Relaxed structures from a DFT study of interstitial C near the interface of Al2O3 on 4H-SiC(0001)

They can include metastable forms and reference structures, such as a clean host or a free molecule. Learned potentials proposed many of the starting structures, and made any amorphous part.

A periodic cell (Al50C76H4O81Si75, charge -1, net moment 1 μB), relaxed in HSE06:
286
Lattice="11.0974 0 0 -0.4268 11.0892 0 0.2194 0.2714 24.2736" pbc="T T T"
C 8.152 0.729 0.133
C 4.292 4.384 0.103
C 2.223 2.102 0.207
C 10.314 2.99 0.233
C 0.414 8.137 0.249
C 5.158 1.423 0.314
C 7.308 3.679 0.253
C 6.477 6.638 0.254
C 3.424 7.452 0.272
C 8.642 8.854 0.308
C 5.565 9.553 0.305
C -0.365 11.04 0.26
C 1.27 5.135 0.355
C 2.599 10.244 0.407
C 9.45 5.911 0.454
Si 4.728 6.129 0.747
Si 6.468 0.197 0.843
Si 0.476 1.716 0.819
Si 8.589 2.447 0.807
Si 5.582 3.19 0.812
Si 2.633 3.881 0.831
Si 3.467 0.878 0.919
Si 7.712 5.394 0.913
Si 1.695 6.927 0.856
Si 6.876 8.348 0.872
Si 8.989 10.613 0.867
Si 9.894 7.633 1.013
Si 3.896 9.1 1.033
Si 0.899 9.798 0.967
Si 10.694 4.655 1.068
C 0.475 1.703 2.745
C 8.586 2.449 2.742
C 5.583 3.194 2.736
C 2.601 3.914 2.743
C 4.723 6.148 2.704
C 6.455 0.23 2.76
C 3.461 0.961 2.805
C 7.716 5.405 2.805
C 1.741 6.887 2.774
C 6.896 8.366 2.778
C 0.884 9.834 2.844
C 9.007 10.599 2.774
C 10.704 4.662 2.895
C 9.865 7.633 2.871
C 3.898 9.099 2.882
Si 1.75 0.477 3.416
Si 9.86 1.231 3.393
Si 6.874 1.962 3.369
Si 3.89 2.695 3.39
Si 0.907 3.418 3.417
Si 8.98 4.162 3.436
Si 5.998 4.918 3.38
Si 3.03 5.653 3.369
Si 8.149 7.131 3.436
Si 5.18 7.856 3.408
Si 2.176 8.604 3.447
Si 10.278 9.368 3.448
Si 7.303 10.097 3.404
Si 4.326 10.835 3.434
Si 0.052 6.403 3.463
C 1.75 0.49 5.314
C 9.861 1.238 5.302
C 6.871 1.969 5.285
C 3.889 2.71 5.297
C 0.906 3.438 5.312
C 8.996 4.182 5.327
C 6.01 4.93 5.289
C 3.033 5.663 5.288
C 0.05 6.407 5.344
C 8.151 7.144 5.328
C 5.175 7.871 5.312
C 2.177 8.613 5.337
C 10.28 9.373 5.335
C 7.3 10.1 5.306
C 4.317 10.843 5.324
Si 6.449 0.246 5.926
Si 3.459 0.988 5.924
Si 0.473 1.72 5.932
Si 8.57 2.46 5.93
Si 5.597 3.207 5.912
Si 2.612 3.941 5.921
Si 10.715 4.674 5.935
Si 7.717 5.42 5.932
Si 4.739 6.156 5.929
Si 1.76 6.89 5.947
Si 9.859 7.645 5.944
Si 6.873 8.377 5.942
Si 3.893 9.113 5.936
Si 0.898 9.854 5.941
Si 9.002 10.605 5.934
C 6.443 0.249 7.816
C 3.459 0.997 7.813
C 0.475 1.728 7.822
C 8.566 2.469 7.825
C 5.604 3.22 7.808
C 2.61 3.952 7.817
C 10.714 4.685 7.826
C 7.729 5.436 7.819
C 4.742 6.171 7.826
C 1.76 6.897 7.838
C 9.863 7.657 7.824
C 6.87 8.389 7.834
C 3.888 9.127 7.835
C 0.905 9.855 7.829
C 9.003 10.613 7.822
Si 5.172 1.495 8.425
Si 2.187 2.229 8.442
Si 10.279 2.956 8.438
Si 4.32 4.446 8.44
Si 10.721 11.087 8.442
Si 8.138 0.743 8.451
Si 7.306 3.73 8.462
Si 1.326 5.175 8.459
Si 9.436 5.938 8.452
Si 6.455 6.661 8.468
Si 3.463 7.403 8.465
Si 0.474 8.128 8.461
Si 8.578 8.887 8.457
Si 5.592 9.618 8.476
Si 2.607 10.366 8.457
C 8.119 0.745 10.348
C 5.172 1.517 10.296
C 10.268 2.953 10.321
C 4.321 4.45 10.335
C 9.454 5.968 10.327
C 8.575 8.906 10.338
C 10.727 11.081 10.327
C 2.191 2.244 10.351
C 7.318 3.763 10.383
C 1.323 5.171 10.368
C 6.464 6.668 10.36
C 3.456 7.412 10.368
C 0.484 8.125 10.361
C 5.582 9.623 10.389
C 2.605 10.388 10.363
Si 0.471 1.729 10.9
Si 8.554 2.469 10.902
Si 5.614 3.232 10.924
Si 2.616 3.967 10.941
Si 10.685 4.693 10.948
Si 4.758 6.18 10.949
Si 9.002 10.627 10.93
Si 6.402 0.27 10.984
Si 3.482 1.033 10.951
Si 1.756 6.884 10.975
Si 9.857 7.691 10.98
Si 6.875 8.391 11.011
Si 3.871 9.14 10.979
Si 0.905 9.847 10.958
Si 7.787 5.511 11.052
H 0.491 1.694 12.378
H 4.721 6.146 12.441
O 10.576 4.648 12.533
O 6.183 0.362 12.615
O 3.614 1.134 12.621
O 8.446 2.407 12.562
O 5.595 3.171 12.596
O 2.747 3.996 12.618
O 1.86 6.849 12.646
O 9.76 7.89 12.636
O 6.923 8.275 12.61
O 3.731 9.261 12.636
O 0.885 9.655 12.608
O 9.112 10.733 12.565
O 8.018 5.691 12.683
Al 3.972 2.899 13.549
Al 4.257 10.863 13.502
Al 8.136 7.46 13.582
Al 6.908 2.334 13.723
Al 9.342 4.14 13.676
Al 2.044 8.523 13.687
Al 10.215 9.448 13.712
Al 9.581 1.062 13.765
Al 2.548 5.479 13.899
O 10.321 2.65 14.169
O 10.53 11.149 14.431
O 7.964 1.021 14.603
O 5.068 1.912 14.607
O 7.736 3.764 14.567
O 8.748 8.928 14.647
O 2.725 10.191 14.632
O 3.906 4.45 14.674
O 2.062 1.765 14.849
O 2.874 7.152 14.751
O 0.513 8.761 14.813
O 1.246 4.645 14.935
Al 1.141 11.136 14.898
Al 0.723 2.88 15.047
O 9.72 5.285 15.073
O 5.182 10.434 15.112
O 7.613 6.881 15.245
Al 7.836 5.177 15.69
Al 6.661 11.219 15.799
Al 0.118 5.606 15.926
Al 3.868 9.671 16.091
Al 4.695 1.479 16.264
Al 4.415 4.516 16.35
Al 8.19 8.443 16.268
Al 2.889 7.245 16.514
O 11.072 2.461 16.647
O 6.193 4.466 16.554
Al 0.441 8.722 16.641
O 1.023 6.948 16.722
O 0.673 10.719 16.658
O 6.357 1.463 16.817
O 4.576 8.04 16.821
O 7.314 10.048 16.942
O 2.375 8.963 16.974
O 3.532 11.173 17.043
O 4.012 2.918 17.07
O 9.782 8.634 17.167
O 8.667 4.98 17.332
O 3.217 5.61 17.256
Al 0.282 0.992 17.544
Al 6.975 3.047 17.467
Al 9.958 3.591 17.647
O 0.158 4.843 17.555
O 8.592 2.439 17.733
O 7.321 7.482 17.726
Al 2.026 10.58 17.94
Al 5.644 7.733 18.219
O 1.915 1.271 18.282
Al 1.674 5.404 18.316
Al 8.504 6.366 18.442
Al 3.145 2.52 18.509
O 10.188 0.23 18.584
Al 7.036 10.346 18.733
O 0.657 9.167 18.786
Al 9.898 9.098 18.991
O 5.531 9.406 19.009
O 6.427 3.505 19.069
O 2.092 3.789 19.103
Al 9.087 1.5 19.303
O 10.375 2.846 19.257
O 9.745 7.227 19.369
O 7.335 0.874 19.477
O 5.348 6.459 19.53
O 8.213 9.426 19.627
O 2.71 10.589 19.619
O 1.537 6.49 19.733
O 4.194 1.803 19.795
O 8.02 5.518 19.877
O 3.383 8.186 20.046
Al 4.164 9.742 20.039
Al 0.783 3.029 20.082
Al 6.316 5.015 20.131
Al 1.564 8.309 20.072
Al 5.896 2.396 20.334
Al 2.893 0.93 20.689
O 1.14 1.387 20.709
O 5.079 3.887 20.993
Al 9.373 6.347 20.953
Al 4.342 7.051 20.959
O 10.217 9.691 21.019
O 9.476 1.144 21.211
O 0.501 4.31 21.189
Al 8.46 9.272 21.445
Al 11.014 0.321 21.483
Al 1.398 5.86 21.501
O 3.272 5.848 21.676
O -0.059 7.054 21.693
O 8.253 7.511 21.684
O 1.539 9.198 21.689
O 4.281 10.299 21.7
O 7.131 2.406 21.781
O 5.659 7.944 21.802
O 6.605 5.343 21.965
O 7.103 10.36 21.99
O 9.229 4.774 22.087
O 2.846 3.15 22.187
O 3.014 0.949 22.445
Al 8.105 0.959 22.372
Al 4.102 4.392 22.379
Al 7.638 4.028 22.574
Al 6.884 6.928 22.594
Al -0.035 8.736 22.592
Al 5.605 9.555 22.647
Al 10.77 4.191 22.774
Al 2.799 9.877 22.824
C 2.5 2.147 22.996
O -0.023 11.063 23.111
O 1.1 5.27 23.235
O 3.584 8.242 23.181
O 9.27 9.147 23.174
H 5.32 1.664 23.492
H 9.726 6.262 23.643

A periodic cell (Al50C76H4O81Si75, charge -1, net moment 1 μB), relaxed in HSE06:
286
Lattice="11.0974 0 0 -0.4268 11.0892 0 0.2194 0.2714 24.2736" pbc="T T T"
C 8.174 0.78 0.127
C 4.283 4.428 0.116
C 0.397 8.212 0.211
C 5.571 9.622 0.222
C 5.157 1.5 0.315
C 10.316 3.073 0.287
C 7.303 3.722 0.257
C 6.48 6.667 0.264
C 3.413 7.506 0.278
C 8.639 8.883 0.256
C 2.545 10.437 0.312
C 0.039 0.134 0.44
C 1.273 5.227 0.386
C 2.171 2.26 0.519
C 9.446 5.963 0.452
Si 6.469 0.26 0.815
Si 8.59 2.508 0.821
Si 5.578 3.264 0.829
Si 4.725 6.168 0.753
Si 6.868 8.394 0.841
Si 2.64 4.013 0.903
Si 7.712 5.436 0.921
Si 1.682 7.008 0.869
Si 3.9 9.191 0.92
Si 8.965 10.645 0.869
Si 3.477 1.045 0.976
Si 0.447 1.872 1.004
Si 9.887 7.689 0.996
Si 0.871 9.849 0.959
Si 10.697 4.739 1.093
C 6.45 0.294 2.742
C 4.716 6.217 2.709
C 3.458 1.041 2.842
C 8.579 2.51 2.756
C 5.578 3.262 2.753
C 2.601 4.015 2.813
C 7.714 5.463 2.812
C 1.731 6.967 2.785
C 6.882 8.433 2.754
C 3.869 9.196 2.799
C 0.884 9.915 2.826
C 8.992 10.653 2.774
C 0.458 1.811 2.871
C 10.7 4.741 2.92
C 9.857 7.701 2.861
Si 1.742 0.558 3.446
Si 9.836 1.293 3.431
Si 6.866 2.027 3.375
Si 3.888 2.785 3.427
Si 5.994 4.987 3.391
Si 3.028 5.743 3.402
Si 8.138 7.195 3.427
Si 5.162 7.935 3.372
Si 2.171 8.68 3.435
Si 10.267 9.43 3.445
Si 7.29 10.157 3.4
Si 4.327 10.903 3.426
Si 0.906 3.521 3.485
Si 8.977 4.227 3.453
Si 0.043 6.479 3.476
C 1.747 0.551 5.33
C 9.847 1.295 5.326
C 6.864 2.03 5.289
C 3.884 2.777 5.322
C 8.992 4.242 5.341
C 6.004 4.994 5.297
C 3.029 5.738 5.31
C 8.143 7.206 5.322
C 5.161 7.943 5.286
C 2.175 8.683 5.326
C 10.279 9.435 5.329
C 7.293 10.16 5.3
C 4.314 10.902 5.316
C 0.903 3.516 5.36
C 0.044 6.475 5.354
Si 6.445 0.305 5.925
Si 3.458 1.048 5.933
Si 0.466 1.784 5.947
Si 8.56 2.521 5.945
Si 5.595 3.271 5.926
Si 7.712 5.482 5.939
Si 4.734 6.226 5.932
Si 9.851 7.707 5.947
Si 6.862 8.439 5.932
Si 3.888 9.176 5.935
Si 0.895 9.914 5.946
Si 8.995 10.66 5.941
Si 2.611 4.014 5.95
Si 10.707 4.745 5.96
Si 1.754 6.96 5.957
C 6.441 0.304 7.81
C 3.459 1.05 7.816
C 0.473 1.781 7.829
C 8.562 2.525 7.834
C 5.604 3.277 7.817
C 2.611 4.011 7.838
C 10.71 4.744 7.842
C 7.725 5.492 7.825
C 4.739 6.229 7.826
C 1.754 6.954 7.845
C 9.857 7.71 7.824
C 6.863 8.444 7.822
C 3.886 9.18 7.83
C 0.902 9.907 7.827
C 9 10.661 7.822
Si 8.137 0.793 8.449
Si 5.171 1.549 8.428
Si 10.279 3.01 8.443
Si 10.719 11.137 8.445
Si 2.186 2.283 8.45
Si 7.302 3.784 8.476
Si 4.322 4.502 8.454
Si 1.322 5.23 8.477
Si 9.43 5.991 8.463
Si 6.449 6.718 8.467
Si 3.46 7.458 8.469
Si 0.468 8.182 8.466
Si 8.571 8.935 8.454
Si 5.591 9.674 8.473
Si 2.605 10.417 8.456
C 8.124 0.787 10.338
C 5.173 1.562 10.294
C 10.273 2.996 10.318
C 4.325 4.497 10.349
C 9.449 6.009 10.336
C 6.456 6.719 10.35
C 8.571 8.943 10.329
C 10.73 11.123 10.326
C 2.193 2.287 10.354
C 7.316 3.804 10.4
C 1.318 5.214 10.387
C 3.453 7.459 10.367
C 0.48 8.171 10.36
C 5.585 9.677 10.382
C 2.606 10.429 10.352
Si 3.483 1.067 10.942
Si 0.472 1.769 10.901
Si 8.566 2.507 10.897
Si 5.61 3.27 10.947
Si 9.004 10.658 10.918
Si 6.41 0.322 10.977
Si 2.62 4.007 10.953
Si 10.674 4.731 10.963
Si 4.757 6.231 10.956
Si 1.751 6.932 10.984
Si 9.855 7.731 10.977
Si 6.871 8.438 11.007
Si 3.877 9.187 10.973
Si 0.911 9.89 10.964
Si 7.773 5.561 11.054
H 0.489 1.732 12.378
H 4.726 6.2 12.447
O 10.533 4.648 12.545
O 9.108 10.726 12.549
O 6.218 0.45 12.617
O 3.616 1.148 12.603
O 8.489 2.403 12.553
O 5.588 3.161 12.618
O 2.767 4.008 12.627
O 1.845 6.889 12.645
O 9.759 7.906 12.63
O 6.912 8.329 12.603
O 3.769 9.301 12.618
O 0.916 9.698 12.608
O 7.955 5.765 12.672
Al 4.279 10.903 13.537
Al 3.961 2.834 13.569
Al 8.1 7.451 13.563
Al 6.92 2.244 13.663
Al 9.386 4.043 13.722
Al 2.076 8.518 13.679
Al 10.179 9.426 13.723
Al 9.598 1.026 13.761
Al 2.575 5.416 13.93
O 10.356 2.591 14.2
O 10.488 11.104 14.446
O 7.744 3.699 14.531
O 7.989 0.977 14.568
O 5.033 1.77 14.602
O 8.715 8.884 14.639
O 2.777 10.152 14.619
O 3.897 4.328 14.73
O 2.937 7.086 14.716
O 2.055 1.644 14.821
O 0.54 8.844 14.807
O 1.259 4.56 14.925
Al 1.112 10.995 14.867
Al 0.77 2.789 15.067
O 9.728 5.192 15.12
O 5.265 10.316 15.058
O 7.61 6.816 15.229
Al 7.818 5.105 15.649
Al 6.708 11.14 15.749
Al 0.15 5.521 15.938
Al 3.943 9.566 16.039
Al 4.777 1.449 16.312
Al 8.158 8.337 16.253
Al 4.421 4.401 16.411
O 6.208 4.393 16.523
Al 2.873 7.169 16.481
O 1.017 6.909 16.564
O 11.15 2.398 16.689
Al 0.422 8.638 16.673
O 0.664 10.681 16.668
O 6.469 1.425 16.768
O 4.571 7.96 16.845
O 2.384 8.902 16.868
O 7.369 9.99 16.906
O 3.662 11.079 16.997
O 9.725 8.459 17.125
O 4.078 2.815 17.204
O 8.615 4.779 17.325
O 3.225 5.532 17.252
Al 7.115 3.022 17.427
Al 0.443 0.978 17.615
O 0.261 4.784 17.585
Al 10.065 3.527 17.689
O 7.254 7.353 17.733
O 8.718 2.326 17.774
Al 2.124 10.537 17.769
O 2.063 1.162 18.292
Al 5.606 7.735 18.285
Al 1.812 5.217 18.4
Al 8.355 6.147 18.436
O 0.542 8.851 18.614
Al 3.36 2.255 18.743
Al 7.068 10.292 18.671
O 10.501 0.323 18.909
O 5.5 9.484 18.94
O 6.479 3.393 19.012
Al 9.879 8.643 18.973
O 2.275 3.623 19.205
O 10.487 2.878 19.327
O 9.699 6.888 19.3
Al 9.156 1.543 19.366
O 2.62 10.078 19.357
O 7.432 0.813 19.471
O 8.191 9.266 19.498
O 4.648 1.239 19.598
O 5.323 6.411 19.572
O 1.69 6.464 19.68
Al 1.813 8.403 19.8
Al 4.255 10.474 19.787
O 7.927 5.329 19.901
Al 6.221 4.861 20.121
Al 6.098 2.168 20.237
Al 0.923 2.94 20.175
O 3.46 8.252 20.524
Al 10.572 11.179 20.731
O 10.135 9.368 20.794
O 1.259 1.343 20.891
O 5.082 3.624 20.909
Al 9.34 6.147 20.932
O 9.54 1.079 21.133
Al 4.425 6.983 21.073
O 0.633 4.253 21.254
Al 8.424 9.117 21.34
Al 1.463 5.875 21.458
O 1.369 8.939 21.493
O 4.455 10.356 21.54
O 8.23 7.358 21.599
O 3.345 5.689 21.663
O 10.925 6.815 21.718
O 7.236 2.336 21.761
O 5.736 7.932 21.888
O 7.232 10.341 21.933
O 6.492 5.247 21.984
O 9.224 4.651 22.082
Al 2.975 9.355 22.069
Al 8.245 0.921 22.344
O 3.035 2.822 22.327
Al 4.102 4.185 22.336
Al -0.115 8.563 22.448
Al 2.164 1.396 22.505
Al 5.714 9.619 22.531
O 10.85 10.77 22.516
Al 7.617 3.962 22.562
Al 6.899 6.842 22.605
Al 10.819 4.256 22.795
O 9.207 8.977 23.125
O 2.583 10.891 23.112
O 3.547 8.11 23.151
O 1.17 5.305 23.266
C 0.596 0.541 23.359
H 5.292 1.754 23.495
H 9.729 6.293 23.638

A periodic cell (Al50C76H4O81Si75, charge -2), relaxed in HSE06:
286
Lattice="11.0974 0 0 -0.4268 11.0892 0 0.2194 0.2714 24.2736" pbc="T T T"
C 8.158 0.747 0.134
C 4.242 4.367 0.061
C 0.379 8.174 0.215
C 5.557 9.59 0.232
C 5.127 1.457 0.319
C 2.151 2.17 0.325
C 10.307 3.029 0.268
C 7.284 3.687 0.255
C 6.458 6.631 0.258
C 3.394 7.477 0.258
C 8.612 8.848 0.268
C 2.526 10.405 0.336
C 1.257 5.172 0.353
C 9.426 5.929 0.449
C 0.023 0.083 0.465
Si 4.693 6.12 0.717
Si 6.448 0.229 0.818
Si 8.582 2.476 0.814
Si 5.549 3.223 0.802
Si 2.598 3.9 0.837
Si 1.664 6.96 0.847
Si 6.845 8.357 0.846
Si 7.693 5.402 0.915
Si 3.879 9.161 0.918
Si 8.949 10.61 0.878
Si 3.42 1.031 0.983
Si 0.478 1.831 0.988
Si 9.868 7.653 0.994
Si 0.853 9.811 0.969
Si 10.68 4.695 1.069
C 6.433 0.263 2.745
C 5.557 3.23 2.739
C 4.695 6.177 2.689
C 3.443 1.007 2.849
C 8.564 2.479 2.753
C 2.58 3.967 2.773
C 7.697 5.431 2.809
C 1.715 6.928 2.771
C 6.862 8.399 2.759
C 3.853 9.161 2.799
C 0.868 9.878 2.837
C 8.973 10.62 2.783
C 0.442 1.777 2.864
C 10.686 4.706 2.905
C 9.84 7.668 2.861
Si 1.727 0.528 3.444
Si 9.826 1.264 3.424
Si 6.848 1.999 3.367
Si 3.866 2.751 3.415
Si 8.964 4.197 3.444
Si 5.975 4.953 3.378
Si 3.008 5.693 3.374
Si 8.122 7.163 3.425
Si 5.141 7.897 3.365
Si 2.156 8.642 3.429
Si 10.251 9.398 3.446
Si 7.271 10.125 3.402
Si 4.306 10.874 3.423
Si 0.893 3.484 3.469
Si 0.028 6.444 3.463
C 1.733 0.523 5.332
C 9.833 1.269 5.324
C 6.848 2.004 5.287
C 3.87 2.751 5.317
C 8.98 4.217 5.336
C 5.99 4.967 5.291
C 3.015 5.705 5.295
C 0.031 6.447 5.346
C 8.129 7.179 5.322
C 5.146 7.91 5.284
C 2.163 8.652 5.323
C 10.264 9.409 5.331
C 7.277 10.132 5.303
C 4.301 10.873 5.317
C 0.891 3.49 5.351
Si 6.43 0.279 5.926
Si 3.446 1.022 5.93
Si 0.453 1.759 5.941
Si 8.546 2.496 5.941
Si 5.58 3.245 5.923
Si 2.599 3.986 5.944
Si 7.698 5.456 5.935
Si 4.719 6.195 5.928
Si 1.743 6.929 5.948
Si 9.839 7.68 5.942
Si 6.847 8.411 5.932
Si 3.876 9.147 5.932
Si 0.883 9.887 5.941
Si 8.98 10.635 5.938
Si 10.697 4.719 5.952
C 6.429 0.283 7.814
C 3.449 1.03 7.816
C 0.462 1.762 7.825
C 8.55 2.506 7.833
C 5.592 3.257 7.818
C 2.602 3.99 7.835
C 10.701 4.726 7.836
C 7.713 5.47 7.823
C 4.728 6.205 7.829
C 1.747 6.932 7.838
C 9.847 7.69 7.821
C 6.851 8.422 7.827
C 3.876 9.157 7.829
C 0.892 9.885 7.824
C 8.989 10.642 7.82
Si 8.126 0.774 8.45
Si 5.161 1.531 8.434
Si 2.175 2.264 8.449
Si 10.269 2.993 8.437
Si 10.709 11.118 8.438
Si 7.289 3.765 8.48
Si 4.311 4.478 8.465
Si 1.316 5.211 8.474
Si 9.42 5.973 8.458
Si 6.439 6.695 8.472
Si 3.451 7.437 8.472
Si 0.46 8.159 8.46
Si 8.562 8.917 8.454
Si 5.578 9.653 8.477
Si 2.597 10.396 8.453
C 8.116 0.774 10.34
C 5.164 1.547 10.299
C 10.267 2.989 10.312
C 9.444 6.001 10.33
C 8.566 8.934 10.331
C 2.599 10.412 10.348
C 10.722 11.11 10.318
C 2.183 2.272 10.354
C 7.306 3.793 10.402
C 4.315 4.477 10.367
C 1.318 5.202 10.381
C 6.451 6.702 10.361
C 3.449 7.445 10.373
C 0.476 8.155 10.353
C 5.574 9.659 10.39
Si 3.475 1.052 10.939
Si 0.462 1.757 10.892
Si 8.559 2.5 10.888
Si 8.999 10.652 10.922
Si 6.398 0.307 10.985
Si 5.602 3.249 10.99
Si 2.609 3.99 10.973
Si 10.676 4.727 10.951
Si 4.748 6.212 10.964
Si 1.747 6.918 10.99
Si 9.855 7.724 10.979
Si 6.866 8.426 11.009
Si 3.865 9.175 10.993
Si 0.904 9.875 10.951
Si 7.775 5.547 11.06
H 0.463 1.725 12.37
O 8.501 2.41 12.541
O 10.558 4.681 12.534
H 4.715 6.19 12.456
O 6.209 0.425 12.617
O 3.585 1.121 12.594
O 5.606 3.138 12.641
O 2.707 3.992 12.647
O 9.776 7.925 12.63
O 6.926 8.326 12.604
O 3.733 9.3 12.643
O 0.901 9.683 12.593
O 9.129 10.75 12.552
O 7.999 5.759 12.68
O 1.849 6.889 12.652
Al 6.941 2.316 13.647
Al 8.144 7.5 13.564
Al 4.291 10.965 13.582
Al 9.617 1.101 13.731
Al 3.686 2.709 13.723
Al 9.386 4.153 13.719
Al 2.108 8.581 13.68
Al 10.231 9.501 13.717
Al 2.569 5.46 13.927
O 10.344 2.679 14.195
O 10.552 11.214 14.404
O 8.008 1.024 14.542
O 7.757 3.757 14.527
O 4.954 1.717 14.624
O 8.762 8.944 14.634
O 2.803 10.257 14.641
O 2.129 1.823 14.691
O 2.949 7.147 14.714
O 3.843 4.328 14.753
O 0.576 8.967 14.842
O 1.234 4.646 14.925
Al 1.142 11.096 14.93
Al 0.761 2.883 15.039
O 9.723 5.298 15.119
O 5.314 10.334 15.076
O 7.614 6.889 15.216
Al 7.799 5.174 15.636
Al 6.754 11.188 15.74
Al 0.144 5.605 15.954
Al 3.98 9.623 16.065
Al 8.184 8.396 16.247
Al 4.883 1.509 16.366
Al 4.431 4.46 16.408
O 6.217 4.487 16.512
O 1.022 6.992 16.546
Al 2.872 7.237 16.481
O 6.593 1.538 16.742
O 0.129 2.446 16.652
Al 0.446 8.722 16.706
O 0.723 10.877 16.723
O 4.575 8.004 16.86
O 2.4 8.99 16.869
O 7.394 10.035 16.909
O 3.752 11.136 17.028
O 9.74 8.515 17.124
O 4.161 2.874 17.221
O 3.23 5.596 17.244
O 8.586 4.771 17.305
Al 7.24 3.163 17.449
O 0.28 4.865 17.608
Al 10.223 3.521 17.747
O 7.261 7.377 17.723
Al 2.181 10.662 17.776
Al 0.516 1.194 17.853
O 8.821 2.428 17.945
Al 5.615 7.755 18.294
O 2.201 1.269 18.367
Al 1.856 5.25 18.429
Al 8.355 6.165 18.423
O 0.547 8.866 18.617
Al 7.087 10.305 18.678
Al 3.511 2.351 18.801
O 10.105 11.299 18.942
O 6.484 3.418 19.005
Al 9.886 8.685 18.979
O 5.519 9.502 18.952
O 10.913 2.636 19.196
O 2.42 3.72 19.217
O 9.695 6.908 19.284
Al 9.261 1.479 19.405
O 2.618 10.121 19.353
O 7.5 0.82 19.472
O 8.184 9.26 19.505
O 4.744 1.228 19.6
O 5.327 6.429 19.581
O 1.693 6.521 19.676
Al 1.828 8.449 19.793
Al 4.257 10.458 19.818
O 7.94 5.324 19.879
Al 6.223 4.873 20.129
Al 6.182 2.151 20.214
Al 1.271 2.916 20.385
O 3.491 8.318 20.497
O 10.122 9.342 20.815
Al 10.619 11.144 20.782
O 5.082 3.607 20.896
Al 9.339 6.151 20.919
O 1.283 1.227 20.974
O 0.509 4.316 21.141
Al 4.405 7.021 21.074
O 9.579 1.091 21.166
Al 8.41 9.101 21.341
Al 1.402 5.906 21.431
O 1.373 8.932 21.494
O 3.307 5.733 21.633
O 8.207 7.345 21.574
O 4.45 10.383 21.577
O 10.898 6.835 21.724
O 7.255 2.329 21.758
O 2.72 2.962 21.818
O 5.73 7.937 21.9
O 7.228 10.342 21.932
O 6.496 5.243 21.966
O 9.192 4.655 22.084
Al 2.948 9.414 22.102
Al 3.972 4.164 22.218
Al 8.259 0.914 22.353
Al 10.967 8.581 22.454
Al 5.71 9.621 22.543
Al 7.597 3.957 22.565
Al 6.892 6.832 22.598
O 10.834 10.682 22.56
Al 2.116 1.558 22.701
Al 10.793 4.226 22.752
O 3.527 8.12 23.137
O 9.163 8.93 23.137
O 1.149 5.258 23.225
O 2.554 10.919 23.154
C 0.554 0.491 23.375
H 5.264 1.699 23.497
H 9.708 6.269 23.635
